Simulation summary

1. dissociation of adsorbed Ta(CH3)Cl into adsorbed TaCl and CH3 on the Si-terminated TaSi2(10-12) surface: r2SCAN+rVV10//rev-vdW-DF2 (remark: this method puts whole depositions too far uphill) ΔE_r (each adsorbed species calculated separately) -0.57 eV
2. HI* → H* + I* on Si-terminated NbSi2(10-12): RPBE//rev-vdW-DF2 (remark: not checked against measurements) ΔE_r (each adsorbed species calculated separately) -1.63 eV